Calculated properties

| crystal | case | theory | remark | result |
|---|---|---|---|---|
| Ni(acac)2 + AlH₃ → NiH(acac) + AlH₂(acac) ligand-transfer reaction in the gas phase | acac: acetylacetonate | ωB97M-V//ωB97X-D3(BJ) | not checked against measurements; a ground state's spin is unsure | molar reaction enthalpy ΔrH at T = 298 K -88.5 kJ mol⁻¹; ΔG of reaction at 100 °C and 1 bar -97.6 kJ mol⁻¹; ΔG of reaction at 200 °C and 1 bar -100.9 kJ mol⁻¹; ΔG of reaction at 300 °C and 1 bar -104.4 kJ mol⁻¹; ΔG of reaction at 400 °C and 1 bar -107.9 kJ mol⁻¹ |
| adsorbate-free monoclinic ZrO₂(1̄11) surface | ordered monolayer of the phosphonic acid C4H11O3P (R-PO(OH)2 → RPO3H* + H*, R = butyl, H* on a surface anion) | BEEF-vdW on rev-vdW-DF2 geometries | not checked against measurements; a small difference, which magnifies errors; at one density or more, a proton has passed between the heads, so the equation gives their average form; at one density or more, protons moved, so the layer isn't quite the equation's product | differential reaction energy per molecule from 2.25 to 4.51 molecules/nm² (negative = favorable) -1.3 eV |
| reaction Co(CH2CHCH2)(CO)3(g) + Al(CH3)3(g) → CoAl(s) + 3 C2H2(g) + 3 CO(g) + 4 H2(g) | - | ωB97M-V with measured sublimation enthalpies and rev-vdW-DF2's formation energy of the solid | this method missed its lab check | ΔHr at 298 K 6.39 eV |
| gaseous VF⁺ | cation of: vanadium monofluoride | ωB97M-V//ωB97X-D3(BJ) | - | multiplicity of the electronic ground state 4 |
| rutile (titania) | hydrogen-hydrogen pair (Hᵢ–Hᵢ), charge 0, spin 1, about C1 symmetry, nucleus: O with 3 Ti at 1.89 to 2.04 Å and 1 H at 2.02 Å, 5.73 Å from the atom with the most spin | DFT-HSE06 | - | local p-channel spin population (PAW-sphere projection) -0.008 electrons |
| reaction Ru(dmbd)(CO)3* → Ru(dmbd)(CO)2* + CO* on Ru(0001) | dmbd: 2,3-dimethylbutadiene | harmonic transition-state theory on r2SCAN+rVV10//rev-vdW-DF2 | the same calculation in rev-vdW-DF2 missed its lab check on barriers | common logarithm of the rate constant of the back reaction in s⁻¹ per site, at 300 °C and unit coverages 6.3; common logarithm of the reaction probability per molecule striking the surface from the gas at 300 °C 0.0 |
| wet-etch step in which HF and H₃O⁺ in water jointly break the Si-N bond of the SiCN cluster model Si(NH₂)₃-N(CH₃)SiH₃ | extra explicit H2O: 3, etchant: 1 mol/L, preassociated, mechanism: associative | LC-ωPBE-D3(BJ)/SMD//B3LYP-D4 | this method missed its lab check; probably overstates the barrier, as another protonated group would leave first; a lower path may exist; ωB97M-V's Si-N barriers are far below those from measured etch rates | effective activation Gibbs energy at 25 °C (maximum rise above the lowest preceding minimum, reactants included) 45.5 kJ mol⁻¹; base-10 logarithm of the per-bond Eyring rate in s⁻¹ at 25 °C and a pre-associated etchant concentration of 1 mol L⁻¹ 4.8 |
| Σ3 (557̄)/(1̄1̄3)[11̄0] ATGB in fcc Au | - | DFT-r2SCAN | not checked against measurements; a lower structure may exist; may depend on the cell's size | work of separation relative to the crystal's relaxed free surfaces 1.71 J/m2 |